Simulation summary

A two-dimensional structure of MoSe2 was studied in HSE, where its calculated band gap equals 1.9 eV.